Simulation summary

[r²SCAN] amorphous InGaZnO4 with a low mass density of 5.53 g cm⁻³, O atom (bonded to 2 In and 1 Ga; 2.69 Å from the defect) at an O vacancy holding one H (charge -1; as H on metal; the missing O was bonded to 3 In and 1 Zn; nearest metals In at 1.7 Å, Zn at 2.0 Å, In at 2.5 Å, In at 2.7 Å and In at 2.8 Å) (remark: not checked against measurements; a learned potential made the glass; it may ionize in a larger cell; metals trap two of the electrons, and in HSE06 such forms are almost never as stable as charge +1; without the cell's charged background, about 0.2 eV higher per unit of positive charge; with the core hole its sign may differ): initial-state O 1s binding-energy shift (relative to its element's mean in the defect-free film) = -0.06 eV, initial-state O 1s binding-energy shift (relative to the same atom without the defect) = -0.03 eV